Calculated properties

* rhombohedral ZnInGaO₄ (IGZO) in R3m, platinum-on-indium substitution, ordered cell, defect charge +1, defect density 1e20 cm⁻³, scattering by free carriers not included: HSE06 (partly with r²SCAN force constants) + T-matrix and Boltzmann transport (remark: the same calculation in r2SCAN missed its lab check on dopants that give free carriers; the defect's scattering is probably a little low; the real, disordered material conducts heat much less well) lattice thermal conductivity perpendicular to the c axis at 300 K 25.5 W m⁻¹ K⁻¹, lattice contribution to the thermal conductivity in the c direction at 300 K 18.3 W m⁻¹ K⁻¹
* zinc-blende AlP in F-43m, As on Al's site, neutral, 1e20 defects/cm³: HSE06 (partly with r²SCAN force constants) + T-matrix and Boltzmann transport (remark: the same calculation in r2SCAN missed its lab check; from a small supercell, whose images affect the defect strongly) lattice thermal conductivity at 300 K with defect scattering from the mass difference only 60.8 W m⁻¹ K⁻¹, LTC at 300 K with the defect modelled solely by changes in interatomic force constants 43.0 W m⁻¹ K⁻¹
* diamond-cubic germanium, interstitial gold atom, +1 charge state, 1 × 10²⁰ defects per cm³, excluding phonon scattering by free carriers: r²SCAN + T-matrix and Boltzmann transport (remark: this method missed its lab check on dopants that give free carriers; rough, as an atom is too loosely held to be harmonic) lattice contribution to thermal conductivity at 300 K including boundary scattering with Lb = 20 nm 6.00 W m⁻¹ K⁻¹, lattice contribution to thermal conductivity at 300 K including boundary scattering with Lb = 100 nm 10.0 W m⁻¹ K⁻¹, lattice contribution to thermal conductivity at 300 K including boundary scattering with Lb = 1000 nm 14.1 W m⁻¹ K⁻¹
* 3C-carborundum, iron-on-carbon substitution, net charge +2, 2 unpaired e⁻, Fe relaxes off-site to a V-Fe_i-like complex, 1E20 defects/cc, no scattering by free electrons or holes: r²SCAN + T-matrix and Boltzmann transport (remark: this method missed its lab check on dopants that give free carriers; leaves out scattering by the defect's spin or reorientation; may not be converged in the phonon mesh) lattice thermal conductivity at 300 K with defect scattering from the mass difference only 276 W m⁻¹ K⁻¹
* beta-gallium sesquioxide in C2/m, tungsten-on-gallium substitution, direction-averaged, octahedral Ga position, defect charge +3, carrier scattering of phonons omitted: PBEsol (partly with r²SCAN force constants) + T-matrix and Boltzmann transport (remark: the same calculation in r2SCAN missed its lab check on dopants that give free carriers; the defect's scattering is probably a little low; the change in the bonds probably reaches beyond the atoms calculated) phononic thermal conductivity at 300 K with 1 × 10¹⁷ defects per cubic centimeter 16.9 W m⁻¹ K⁻¹, κL at 300 K with 1 × 10¹⁸ defects/cm³ 16.8 W m⁻¹ K⁻¹, κ_lat(300 K) at a defect concentration of 1×10¹⁹ cm⁻³ 15.3 W m⁻¹ K⁻¹, phononic thermal conductivity at 300 K with 1 × 10²⁰ defects per cubic centimeter 9.98 W m⁻¹ K⁻¹, lattice thermal conductivity at 300 K for a defect concentration of 1 × 10²¹ cm⁻³ 4.34 W m⁻¹ K⁻¹
* zinc-blende aluminium antimonide, oxygen-on-antimony substitution, charge state -1, off-center O, free-carrier scattering neglected: HSE06 (partly with r²SCAN force constants) + T-matrix and Boltzmann transport (remark: the same calculation in r2SCAN missed its lab check on dopants that give free carriers; the defect's scattering is probably a little low; rough, as it's largely extrapolated to long waves) lattice thermal conductivity at 300 K for a defect concentration of 1 × 10²¹ cm⁻³ 3.31 W m⁻¹ K⁻¹
* zinc-blende boron monophosphide, interstitial hydrogen atom, -1 charge state, 1 × 10²⁰ defects per cm³, excluding phonon scattering by free carriers: HSE06 (partly with r²SCAN force constants) + T-matrix and Boltzmann transport (remark: the same calculation in r2SCAN missed its lab check on dopants that give free carriers; from a small supercell, whose images affect the defect strongly) lattice contribution to thermal conductivity at 300 K including boundary scattering with Lb = 20 nm 30.1 W m⁻¹ K⁻¹, lattice contribution to thermal conductivity at 300 K including boundary scattering with Lb = 100 nm 76.1 W m⁻¹ K⁻¹, lattice contribution to thermal conductivity at 300 K including boundary scattering with Lb = 1000 nm 168 W m⁻¹ K⁻¹
* B4 zinc monoxide, nickel-on-zinc substitution, 1 × 10^20 defects per cm^3, each with charge +1 and 3 unpaired electrons, no scattering by free carriers, mean over crystal directions: r²SCAN + T-matrix and Boltzmann transport (remark: this method missed its lab check on dopants that give free carriers; the defect's scattering is probably a little low; leaves out scattering by the defect's spin or reorientation) LTC at 300 K with the defect modelled solely by changes in interatomic force constants 44.7 W m⁻¹ K⁻¹